trigonal B6PN3Sb2 in P3m1 by PET-OMat-S (machine-learned potential) (remark: without LO-TO splitting) => highest-frequency Γ mode without LO–TO splitting 1129 cm-1
tetragonal LuOs2Ge2 in I4/mmm by MACE-MPA-0 (machine-learned potential) (remark: without LO-TO splitting) => highest-frequency Γ mode without LO–TO splitting 270 cm-1
RhNi4 in I4/mmm by rVV10 (remark: without LO-TO splitting) => highest-frequency Γ mode without LO–TO splitting 267 cm-1
Mg3ZnPb2S4Se2 in P1 by PET-OMAD-S (machine-learned potential) (remark: without LO-TO splitting) => highest-frequency Γ mode without LO–TO splitting 374 cm-1
cubic Ti6IrBi in Pm-3 by HSE (remark: without LO-TO splitting) => highest-frequency Γ mode without LO–TO splitting 347 cm-1
cubic Nb7Co in Im-3m by GGA-PBEsol (remark: without LO-TO splitting) => highest-frequency Γ mode without LO–TO splitting 250 cm-1
tetragonal V5Mo2 in I4/mmm by PET-OMat-S (machine-learned potential) (remark: without LO-TO splitting) => highest-frequency Γ mode without LO–TO splitting 273 cm-1
orthorhombic BaCo3O4 in Cmmm by PET-OMat-S (machine-learned potential) (remark: without LO-TO splitting) => highest-frequency Γ mode without LO–TO splitting 704 cm-1
tetragonal LuCoGe3 in I4mm by GGA-PBEsol (remark: without LO-TO splitting) => highest-frequency Γ mode without LO–TO splitting 332 cm-1
trigonal Ta4V5 in P-3m1 by r²SCAN (remark: without LO-TO splitting) => highest-frequency Γ mode without LO–TO splitting 229 cm-1
triclinic CH3N3O2Se in P-1, at p = 2 GPa by r2SCAN+D3(BJ) (remark: without LO-TO splitting) => highest-frequency Γ mode without LO–TO splitting 3201 cm-1
tetragonal YPt2Ge2 in P4/nmm by GGA-PBEsol (remark: without LO-TO splitting) => highest-frequency Γ mode without LO–TO splitting 266 cm-1
monoclinic B4NP2As in Pm by GFN1-xTB (tight binding) (remark: without LO-TO splitting) => highest-frequency Γ mode without LO–TO splitting 857 cm-1
cubic NaBaTiBiO6 in F-43m by MACE-MPA-0 (machine-learned potential) (remark: without LO-TO splitting) => highest-frequency Γ mode without LO–TO splitting 708 cm-1
triclinic C11H6ClO3P in P-1, at p = 3 GPa by PET-MAD-S 1.6+D3(BJ) (machine-learned potential) (remark: without LO-TO splitting) => highest-frequency Γ mode without LO–TO splitting 3284 cm-1
cubic NaNbO3 in Pm-3m, at p = 2 GPa by HSE (remark: without LO-TO splitting) => highest-frequency Γ mode without LO–TO splitting 549 cm-1
tetragonal Ta4Os2NiPdSn4 in I-4 by GGA-PBEsol (remark: without LO-TO splitting) => highest-frequency Γ mode without LO–TO splitting 241 cm-1
cubic CrBiO3 in Pm-3m by SevenNet-0 (machine-learned potential) (remark: not the ground state; without LO-TO splitting) => highest-frequency Γ mode without LO–TO splitting 605 cm-1
triclinic C8H6I4 in P-1, at p = 6 GPa by r2SCAN+D3(BJ) (remark: without LO-TO splitting) => highest-frequency Γ mode without LO–TO splitting 3206 cm-1
C15 ZrCo2 in Fd-3m by EAM (force field) (remark: without LO-TO splitting) => highest-frequency Γ mode without LO–TO splitting 378 cm-1
triclinic MnC18N5H16O4 in P-1, uniaxial [001] strain of +4.5%, laterally clamped by r2SCAN+rVV10 (remark: without LO-TO splitting) => highest-frequency Γ mode without LO–TO splitting 3189 cm-1
tetragonal CuCd2ScTe4 in I-42m by GGA-PBEsol (remark: without LO-TO splitting) => highest-frequency Γ mode without LO–TO splitting 238 cm-1
monoclinic Na2Sn2O5 in C2/m by MACE-MPA-0 (machine-learned potential) (remark: without LO-TO splitting) => highest-frequency Γ mode without LO–TO splitting 750 cm-1
monoclinic Ir3Pd5 in C2/c by PET-MAD-S 1.6 (machine-learned potential) (remark: without LO-TO splitting) => highest-frequency Γ mode without LO–TO splitting 230 cm-1